SiC in P3m1, Ru substituting for Si (site 5 of 5), 1 in 20
functional: TM
remark: doubtful: it includes the strain energy of another functional's geometry
substitution energy: 4.26 eV

Pd<sub>2</sub>Au<sub>7</sub>CuSn<sub>6</sub> in Pm, No. 6, Ag replacing Au (site 6 of 7), 1 in 14
functional: r2SCAN+SOC
remark: doubtful: it includes the strain energy of another functional's geometry
substitution energy: 0.07 eV

RhTeBr in P3m1, No. 156, Mn replacing Rh, 1 in 9
functional: LDA
remark: doubtful: it includes the strain energy of another functional's geometry
substitution energy: 0.99 eV

HgZnO2 in I-42d, In substituting for Hg, 1 in 8
functional: vdW-DF-C09
remark: doubtful: it includes the strain energy of another functional's geometry
substitution energy: -2.39 eV